crystal  system  method  remark  result
amorphous 2:1:2 indium-gallium-zinc oxide  Zn atom (with a share of the trapped electrons; neighbours O at 2.05, 2.07 and 2.13 Å; nearest metal Ga at 2.46 Å; 1.16 Å from the defect) at an O vacancy (charge 0; the missing O was bonded to 1 Ga and 3 Zn; nearest metals Zn at 1.2 Å, Ga at 1.9 Å, Zn at 2.3 Å, Zn at 2.6 Å and Zn at 3.6 Å)  DFT (r2SCAN)  not checked against measurements; a learned potential made the glass; with the core hole its sign may differ  initial-state Zn 1s core-level binding energy shift relative to the Zn average in the defect-free film 0.96 eV; Zn 1s binding energy shift in the initial-state approximation, relative to the same atom without the defect 1.19 eV
rock-salt magnesia  Na-Na pair (NaMg–NaMg), charge -1, spin 1/2, about C2v symmetry, nucleus: Mg with 6 O at 2.03 to 2.12 Å, 2.05 Å from the atom with the most spin, mean of 2 alike  PBEsol on HSE06 geometries  HSE06, which gave the structure, may spread the hole too far  ²⁵Mg nuclear quadrupole coupling constant -3.97 MHz; site spin magnetisation (Voronoi-cell integration) -0.001 electrons
OH-covered monoclinic HfO2(-111) (2.3 terminal OH nm⁻², 2.3 bridging OH nm⁻²)  band of the antisymmetric C-H stretch of CH2 bonded to two C (mixed with the antisymmetric C-H stretch of CH2 bonded to C and Si; one mode per cell) at the reacting site after the step O-H* + Si(nPr)Cl3 → O-Si(nPr)Cl2* + HCl, cell area 1.3 nm²  rev-vdW-DF2  such values missed their lab check in r2SCAN+rVV10; the product may have lower forms  harmonic frequency 2956 cm⁻¹
O in-diffusion at Al/Ru-terminated RuAl(110)  from the most stable adsorbed state of O to its most stable absorbed state at depth ≤ 2.15 Å, at 1.3 atoms/nm²  BEEF-vdW on rescaled rev-vdW-DF2 geometries  not checked against measurements  overall activation barrier E_a (not ZPE-corrected) 2.20 eV
Ag(111) + 6.9 H/nm² (adsorbed on the bare surface)  removal of one surface atom as Ag(g), 0.86 nm² surface cell  r2SCAN+rVV10  not checked against measurements; an upper bound  E_rem, lowest value among the sites found, any ligands sourced from the surface 3.96 eV
H2O on ethylbenzene-modified Ru(10-15) (1.8 ethylbenzene molecules nm⁻²)  1.69 nm² cell, PhEt: ethylbenzene  optB88-vdW//rev-vdW-DF2  the same calculation in rev-vdW-DF2 missed its lab check on clean surfaces  adsorption energy E_ads (negative = bound) -0.62 eV
GaN(0001) with OH (θ = 0.75) and H2O (θ = 0.25) coadsorbed on separate surface Ga atoms  etch step *Ga + *OH + HCl(g) + H2O(g) → *Ga-Cl + H2O(g) + H2O(g) (HCl turning OH into H2O, with H2O as the proton's relay), 1.05 nm² surface cell  RPBE//r2SCAN+rVV10  not checked against measurements; a barrierless path may exist; a higher saddle may lie on the way; the polar slab has an unscreened field; the saddle may be that of another motion; the surface is metastable, as it has a lower form  overall barrier height with desorption, max(E_j − E_i) for state j after state i 0.85 eV
clean InAs(110)  recoil ejection of In from the surface, momentum imparted along the outward normal to In lying 0.72 Å below the uppermost atom and held to the surface by 3 In-As bonds, 1.57 nm² surface cell at 0 K  PBEsol on r2SCAN geometries  not checked against measurements  unrelaxed removal energy of neutral In (all atoms fixed) 5.81 eV